Simulation summary

We ran ωB97M-V//ωB97X-D3(BJ) on dissociative electron capture by gaseous IrOF to give IrF⁻ and atomic oxygen (remark: not checked against measurements) and found that its thermodynamic energy threshold E_thr at 0 K is 3.89 eV.
When gaseous MoCl(CO) (name: carbonylchloromolybdenum) is calculated with ωB97M-V//ωB97X-D3(BJ), the Mo 4d contribution to the orbital occupied by the extra electron at the optimized anion geometry is 46 %, the C 2p contribution to the orbital occupied by the extra electron at the optimized anion geometry is 29 %, the O 2p contribution to the orbital occupied by the extra electron at the optimized anion geometry is 19 % and the √⟨r²⟩ of the excess-electron orbital at the anion's equilibrium structure is 1.7 Å.
We ran r2SCAN on a hafnium atom occupying an aluminum lattice site (HfAl) in sapphire (aluminum(III) oxide) (in the q = -1 charge state) (remark: such values missed their lab check, which had only other elements) and found that its Al 2p EB(defective) − EB(pristine) in the initial-state picture for an atom 2.7 Å from the defect centre is -1.52 eV, its initial-state contribution to the Al 2p XPS binding-energy shift from the pristine crystal, averaged over 4 atoms 2.9 Å from the defect centre is -0.19 eV, its Al 2p EB(defective) − EB(pristine) in the initial-state picture for an atom 3.2 Å from the defect centre is -0.16 eV and its initial-state contribution to the Al 2p XPS binding-energy shift from the pristine crystal, averaged over 3 atoms 4.9 Å from the defect centre is -0.43 eV.
We ran PBE0-D3(BJ) on the gas-phase reaction [ZnHMe]2 → 2 ZnHMe (remark: not checked against measurements) and found that its ΔH_diss at 298 K is 40.3 kJ/mol and its entropy of reaction at 298 K and 1 bar is 126 J/(mol K).
We ran B2GP-PLYP-D3(BJ)//ωB97X-D3(BJ) on the gas-phase ion-pair formation e⁻ + 4-NCC6H4NH2 → C7H5N2⁺ (SMILES N#Cc1ccc([NH])cc1) + H⁻ + e⁻ (parent molecule: 4-aminobenzonitrile) (remark: not checked against measurements) and found that its thermodynamic energy threshold E_thr at 0 K is 11.91 eV.
When a neutral Ag atom interacting with a neutral La atom in vacuum (lowest-lying state found, classical elastic scattering, repulsive part of the interaction, La initially at rest, vs. Ag lab kinetic energy) is calculated with scalar-relativistic r2SCAN (remark: not checked against measurements), the Sn at 178 eV is 461 eV Å², the Sn at 533 eV is 914 eV Å², the Sn at 1777 eV is 1780 eV Å² and the Sn at 5330 eV is 2890 eV Å².
We ran r2SCAN+rVV10 on EtCOOH adsorbed on bare Ru(0001) (coverage 0.99 per nm², intact) and found that its E_def(surface) is 0.05 eV, its adsorbate strain energy (distortion/interaction analysis) is 0.13 eV, its ΔE_int of the deformed adsorbate and slab is -1.35 eV and its dispersion component of the adsorption energy from the nonlocal correlation functional is -0.36 eV.
When a free-standing (101) slab, 1.78 nm thick, of moly disilicide (MoSi2) (space group I4/mmm) (18 atomic layers thick, terminated on each side by Si 0.99 Å above the next Mo plane before relaxation, current in the [010] direction at 300 K) is calculated with RPBE on rescaled r2SCAN geometries (remark: not checked against measurements), the width-normalized ballistic conductance at ΔEF = -0.2 eV is 10.2 G₀/nm, the width-normalized ballistic conductance at ΔEF = -0.1 eV is 8.91 G₀/nm, the width-normalized ballistic conductance at ΔEF = +0.1 eV is 7.51 G₀/nm and the width-normalized ballistic conductance at ΔEF = +0.2 eV is 6.42 G₀/nm.
We ran DD-r2SCAN on Al on C's site in C (space group Fd-3m) (in its lowest form at each charge) and found that its V_rel (q = 0) is 10.1 Å3, its strain derivative of the formation energy in charge state 0 under tensile biaxial strain in the (001) plane is -528 meV/%, its strain sensitivity of the defect formation energy under [110] uniaxial tensile stress, signed minimum over orientations (q = 0) is -291 meV/% and its maximum ∂E_form/∂ε over orientations, uniaxial tension along [110] with lateral relaxation, charge state 0 is -232 meV/%.
When thermal ALD of CoSi2 on Si-terminated CoSi2(111) from CoCp(CO)2, then SiH4, then H2 (doses: 10 Pa for 2 s then 100 Pa for 10 s then 100 Pa for 10 s, with 5 s purges) is calculated with a mean-field microkinetic model on r2SCAN+rVV10//rev-vdW-DF2 (worse than guessing on published processes) (remark: this model missed its lab check; growth from the precursor alone may be false; the model has no sink for the precursor's carbon, so any that stays limits growth; self-limited growth), the net growth per cycle of cobalt at a deposition temperature of 300 °C is 3.1 atoms/nm², the net growth per cycle of silicon at a deposition temperature of 300 °C is 6.2 atoms/nm², the net growth per cycle of cobalt at a deposition temperature of 400 °C is 2.6 atoms/nm² and the net growth per cycle of silicon at a deposition temperature of 400 °C is 5.2 atoms/nm².
When Al(CH3)3 adsorbed on Al-terminated RuAl(100) precovered with 1.9 tmm per nm² (1.07 nm² cell, tmm: trimethylenemethane) is calculated with RPBE//rev-vdW-DF2 (remark: the same calculation in rev-vdW-DF2 missed its lab check on clean surfaces), the adsorption energy E_ads (negative = bound) is -0.18 eV and the shift in adsorption energy vs. the clean surface (positive if weaker) is 0.37 eV.
We ran HSE06-D3(BJ)//r2SCAN+rVV10 on the reaction OH* + H2 → H* + H2O on a-WO3 with 4.1 OH/nm² (W native oxide model) (lateral cell area: 1.46 nm²) (remark: not checked against measurements; one patch of a glass that a learned potential made) and found that its reaction energy from the separated reactants to the separated products is 0.98 eV.